Computed values

one Pd atom on free-standing monolayer 1H-MoS2 with one S vacancy in the upper face, at 6% biaxial tension, where it lands from above
functional: r2SCAN+rVV10
remark: this method missed its lab check
height relative to the layer mid-plane (negative below): 1.68 Å